DFT results

compound & symmetry & case & method & result \\
\hline
Mn2SnSe4 & Cmmm & - & DFT-LDA & electronic DOS in a window of about ±0.2 eV centered on the Fermi energy 0.242 states/eV per atom; maximum spin magnetic moment on a single atom 4.104 Bohr magnetons \\
orthorhombic PtSi & Pnma & +6.75% shear strain between [010] and [100] & DFT (PBEsol) & electronic DOS in a window of about ±0.2 eV centered on the Fermi energy 0.246 states/eV per atom; energy difference ΔE with respect to the unstrained lattice 12.56 meV/atom; stress in shear 3.808 GPa \\
Mo3AlNi2 & P3m1 & - & r2SCAN+rVV10 & electronic DOS in a window of about ±0.2 eV centered on the Fermi energy 0.879 states/eV per atom \\
Au3Mg2Ni & R-3m, no. 166 & - & r2SCAN meta-GGA & electronic DOS in a window of about ±0.2 eV centered on the Fermi energy 0.508 states/eV per atom \\
AgAu2In2Sn & P-4m2, no. 115 & - & r2SCAN+SOC & electronic DOS in a window of about ±0.2 eV centered on the Fermi energy 0.346 states/eV per atom \\
AlRuY & P-6m2, no. 187 & on the lattice of YRuGa & WC & electronic DOS in a window of about ±0.2 eV centered on the Fermi energy 0.648 states/eV per atom; mean carrier speed at the Fermi energy 4.631 10⁵ m/s \\
Ga3PSb2 & P3m1, no. 156 & - & LAK & electronic DOS in a window of about ±0.2 eV centered on the Fermi energy 0.020 states/eV per atom \\
CN3Ta3Ti & P4mm, no. 99 & - & DFT-LDA & electronic DOS in a window of about ±0.2 eV centered on the Fermi energy 0.397 states/eV per atom \\